OFR2 gives tetragonal TaNiPd (space group P4/nmm) a calculated E_g of 0.00 eV. r2SCANh predicts that trigonal CaMgInSiSb (space group P3m1) has an atomic volume of 26.2 Å3/atom. PBEsol gives PdHf2Te2 (space group I4/mmm) an atomic volume of 21.6 Å3/atom. r2SCAN+rVV10 predicts that SrLa3Sb4 (space group Cmmm) has an atomic volume of 35.4 Å3/atom. a hydrogen-like model (on r2SCAN's band mass) predicts that Zn_{Ga} in monoclinic Li3Ag2AuGa4Al2O12 (space group C2/m) (remark: a hydrogen-like estimate) has a dopant acceptor ionisation energy from the valence-band edge of 0.06 eV and a deepest defect transition level, from the nearer of the VBM and CBM of 0.06 eV. r2SCAN+rVV10 predicts that monoclinic Sc7In3S12 (space group P2_1/m) has a net spin moment of 0.00 μB per atom. r2SCAN predicts that cubic Sc8N7 (space group Fm-3m) has a formation energy of -2.04 eV/atom. PBEsol gives HfPd2Ag2 (space group Cmmm) a crystal density of 12.40 g/cc, a formation energy ΔE_cp relative to the most competing phases of 57 meV atom⁻¹ and a D(E_F) of 0.24 per eV per atom.